Computed values

DFT (PBEsol) run on CoNi7Si2Ge2 (space group Pm), +2% biaxial strain in the (010) plane, other dimensions held finished: calculated electronic band gap = 0.00 eV
HSE06+D3(BJ) run on Bi7SbSe12 (space group Pm) finished: calculated electronic band gap = 1.51 eV
DFT (LDA) run on WTeO6 (space group P3) finished: calculated electronic band gap = 2.06 eV
hybrid DFT (HSE06) run on FrKLaAgCl6 (space group F-43m) finished: calculated electronic band gap = 4.89 eV
PBEsol+DMFT run on ordered Hf1.5Ti0.5Pt3 (space group Amm2) finished: calculated electronic band gap = 0.00 eV
DFT (PBEsol) run on SnZn3S2Se2 (space group Cmm2) finished: calculated electronic band gap = 0.29 eV
hybrid DFT (HSE06) run on cobalt monoboride (space group P-6m2), lattice parameters set to RuB values finished: calculated electronic band gap = 0.00 eV; vs observed: unstrained CoB (Pnma): band gap 0 eV (a metal, no gap)
DFT (r2SCAN) run on tribarium tungstate (space group Fm-3m), at 10 GPa finished: calculated electronic band gap = 3.08 eV